DFT results

HfTeF2 in P4/mmm, no. 123 | DFT-HSE06 | calculated largest eigenvalue gap in the neighborhood of the Fermi level: 0.631 eV | calculated occupied-unoccupied gap: 0.631 eV
BiSbSeTe2, isolated sheet | PW91 | calculated largest eigenvalue gap in the neighborhood of the Fermi level: 0.693 eV | calculated occupied-unoccupied gap: 0.693 eV